[r2SCAN + SOC] Ca (Im-3m) (remark: not checked against measurements; the lattice has imaginary phonons at 295 K in one or more functionals): product ρλ of resistivity and mean free path (constant mean free path) = 11.0 ×10⁻¹⁶ Ω m²
[r2SCAN] B1 LuTe, r2SCAN structure (remark: without dispersion, so weakly bound layers or chains may lie too far apart; the lattice has imaginary phonons at 295 K in one or more functionals): product ρλ of resistivity and mean free path (constant mean free path) = 11.5 ×10⁻¹⁶ Ω m²
[HSE06] YPtGe (Pnma, #62), r2SCAN structure, axes b < a < c: product ρλ of resistivity and mean free path (constant mean free path, along a) = 20.9 ×10⁻¹⁶ Ω m², product ρλ of resistivity and mean free path (constant mean free path, along b) = 12.1 ×10⁻¹⁶ Ω m², product ρλ of resistivity and mean free path (constant mean free path, along c) = 25.7 ×10⁻¹⁶ Ω m², product ρλ of resistivity and mean free path (constant mean free path, from the conductivity's mean over directions) = 17.7 ×10⁻¹⁶ Ω m²
[r2SCAN + SOC] LuCu₄Al₈ (I4/mmm, #139), r2SCAN structure: product ρλ of resistivity and mean free path (constant mean free path, along a) = 17.9 ×10⁻¹⁶ Ω m², product ρλ of resistivity and mean free path (constant mean free path, along c) = 15.7 ×10⁻¹⁶ Ω m², product ρλ of resistivity and mean free path (constant mean free path, from the conductivity's mean over directions) = 17.1 ×10⁻¹⁶ Ω m²